r2SCAN on HSE06 geometries gives a pair made of tin on the hafnium site and tungsten on the hafnium site (Sn_Hf–W_Hf) in m-HfO2 (charge +1, spin 1/2, about C1 symmetry, nucleus: O with 1 W at 1.97 Å and 2 Hf at 2.10 to 2.17 Å, 1.97 Å from the atom with the most spin) (remark: in a test radical the isotropic part was over 25% off the all-electron value) an isotropic ¹⁷O HFCC of -3.12 MHz and an anisotropic part b of the ¹⁷O hyperfine interaction (A∥ = a_iso + 2b) of -5.51 MHz. DD-PBE0 on HSE06 geometries gives La on Zr's site next to Ta on Zr's site in monoclinic ZrO2 (space group P21/c) (charge -1, spin 1/2, about C1 symmetry, nucleus: O with 1 Zr at 2.02 Å, 1 Ta at 2.03 Å and 1 La at 2.41 Å, 2.03 Å from the atom with the most spin) an isotropic ¹⁷O HFCC of 5.04 MHz, an anisotropic part b of the ¹⁷O hyperfine interaction (A∥ = a_iso + 2b) of -2.50 MHz, a ¹⁷O quadrupolar coupling constant CQ of -1.95 MHz and a local spin population from Voronoi analysis of 0.033 electrons. DD-PBE0 on HSE06 geometries gives B on Mg's site next to Sc on Mg's site in MgO (space group Fm-3m) (charge +1, spin 1/2, about Cs symmetry, nucleus: O with 4 Mg at 1.98 to 2.12 Å and 1 Sc at 2.04 Å, 2.76 Å from the atom with the most spin, mean of 2 alike) an isotropic ¹⁷O HFCC of -42.7 MHz, an anisotropic part b of the ¹⁷O hyperfine interaction (A∥ = a_iso + 2b) of -5.00 MHz, a ¹⁷O quadrupolar coupling constant CQ of 1.57 MHz and a local spin population from Voronoi analysis of 0.045 electrons. PBEsol on HSE06 geometries predicts that a pair made of hafnium on the aluminum site and zinc on the aluminum site (Hf_Al–Zn_Al) in sapphire (Al2O3) (charge +1, spin 1/2, about C1 symmetry, nucleus: O with 3 Al at 1.88 to 1.99 Å and 1 Zn at 1.95 Å, with the most spin) (remark: HSE06, which gave the structure, may spread the hole too far) has an isotropic ¹⁷O HFCC of -15.1 MHz, an anisotropic part b of the ¹⁷O hyperfine interaction (A∥ = a_iso + 2b) of -40.2 MHz, a ¹⁷O quadrupolar coupling constant CQ of -5.43 MHz and a local spin population from Voronoi analysis of 0.248 electrons. DFT-HSE06 gives a pair made of tungsten on the hafnium site and a zirconium vacancy defect (W_Hf–Vac_Zr) in ZrHfO4 (space group Pc) (polar orthorhombic phase, Hf and Zr in alternate (001) planes, charge -3, spin 1/2, about C1 symmetry, nucleus: O with 1 W at 2.06 Å, 1 Hf at 2.07 Å and 1 Zr at 2.16 Å, 2.06 Å from the atom with the most spin) an isotropic ¹⁷O HFCC of -2.51 MHz, an anisotropic part b of the ¹⁷O hyperfine interaction (A∥ = a_iso + 2b) of -5.27 MHz, a ¹⁷O quadrupolar coupling constant CQ of 2.88 MHz, a quadrupolar asymmetry parameter ηQ of 0.81, a local spin population from Voronoi analysis of 0.043 electrons and a site-projected net spin of p character (PAW sphere) of 0.016 electrons. DFT-HSE06 gives Mo on Ti's site in rutile TiO2 (space group P42/mnm) (charge +1, spin 1/2, about Cs symmetry, nucleus: O with 3 Ti at 1.95 Å, 5.44 Å from the atom with the most spin, mean of 2 alike) (remark: its structure isn't quite that of the measured centre) an isotropic ¹⁷O HFCC of -1.94 MHz, an anisotropic part b of the ¹⁷O hyperfine interaction (A∥ = a_iso + 2b) of -0.04 MHz, a ¹⁷O quadrupolar coupling constant CQ of 1.66 MHz, a quadrupolar asymmetry parameter ηQ of 0.82 and a local spin population from Voronoi analysis of 0.000 electrons. DD-PBE0 on HSE06 geometries predicts that a pair made of lithium on the gallium site and nitrogen on the oxygen site (Li_Ga–N_O) in beta-Ga2O3 (charge 0, spin 1/2, on the O site with 3 Ga at a mean 1.91 Å and the Ga site with 6 O at a mean 2.00 Å, about C1 symmetry, nucleus: O with 3 Ga at 1.83 to 1.94 Å, 2.83 Å from the atom with the most spin) has an isotropic ¹⁷O HFCC of -6.73 MHz, an anisotropic part b of the ¹⁷O hyperfine interaction (A∥ = a_iso + 2b) of -3.22 MHz, a ¹⁷O quadrupolar coupling constant CQ of 6.72 MHz and a local spin population from Voronoi analysis of 0.017 electrons. r2SCAN on HSE06 geometries gives a pair made of sulfur on the oxygen site and zirconium on the silicon site (S_O–Zr_Si) in quartz (SiO2) (space group P3221) (charge +3, spin 1/2, about C1 symmetry, nucleus: O with 2 Si at 1.59 to 1.64 Å, 3.88 Å from the atom with the most spin) (remark: in a test radical the isotropic part was over 25% off the all-electron value) an isotropic ¹⁷O HFCC of -3.96 MHz and an anisotropic part b of the ¹⁷O hyperfine interaction (A∥ = a_iso + 2b) of -0.86 MHz. DFT-HSE06 predicts that a pair made of fluorine on the oxygen site and hafnium on the germanium site (F_O–Hf_Ge) in α-quartz GeO2 (charge 0, spin 1/2, about C1 symmetry, nucleus: O with 2 Ge at 1.74 to 1.75 Å, 3.37 Å from the atom with the most spin) (remark: this charge is never the stable one) has an isotropic ¹⁷O HFCC of -11.5 MHz, an anisotropic part b of the ¹⁷O hyperfine interaction (A∥ = a_iso + 2b) of -1.06 MHz, a ¹⁷O quadrupolar coupling constant CQ of -7.21 MHz, a quadrupolar asymmetry parameter ηQ of 0.69, a local spin population from Voronoi analysis of 0.017 electrons and a local s-channel spin population (PAW-sphere projection) of 0.001 electrons.